Calculated properties

Within HSE06, Mg on Ti's site next to a vacancy of O in rutile TiO2 in P42/mnm (charge -1, spin 1/2, about C1 symmetry, nucleus: Ti with 6 O at 1.97 to 2.05 Å, with the most spin) (remark: hardly checked against measurements for such a metal; much of the isotropic part may be the PAW potential's error; the orbital term is left out, and may be large) is found to have a principal ⁴⁷Ti hyperfine value (smallest in size) of 11.5 MHz, a principal ⁴⁷Ti hyperfine value (middle in size) of 22.7 MHz, a principal ⁴⁷Ti hyperfine value (largest in size) of 59.1 MHz and a core-polarization part of the isotropic ⁴⁷Ti hyperfine coupling of 50.4 MHz. Pt on Ti's site in tetragonal SrTiO3 in I4/mcm (charge +1, spin 1/2, about C1 symmetry, nucleus: Ti with 6 O at 1.84 to 2.07 Å, 3.98 Å from the atom with the most spin) was studied in HSE06 (remark: hardly checked against measurements for such a metal; some of the distortion may be the host's own), where its principal ⁴⁷Ti hyperfine value (smallest in size) equals 0.62 MHz, its principal ⁴⁷Ti hyperfine value (middle in size) equals 0.64 MHz, its principal ⁴⁷Ti hyperfine value (largest in size) equals 0.72 MHz and its core-polarization part of the isotropic ⁴⁷Ti hyperfine coupling equals -0.23 MHz.